Computed values

Within r²SCAN on r²SCAN+rVV10 geometries, a surface Si atom (bonded to 3 N, and to N of the adsorbate; 0.2 Å below the adsorbate-free surface's top heavy atom; one of 2 alike) beside reacted SiH(NMe2)3 (split into C6H18N3Si (on N and Si) and H (on N)) on bare (0001)-oriented β-Si₃N₄ surface (adsorbed at a surface density of 0.67 × 10¹⁴ per cm²) (remark: the surface is metastable, as it has a lower form; other products may be lower) is found to have a Bader charge of Si (ground state) of 3.05 e, a Bader charge of Si (with the core hole, counting its charge) of 2.92 e and a range of the initial-state Si 2p3/2 shifts over the like atoms (highest less lowest) of 0.10 eV.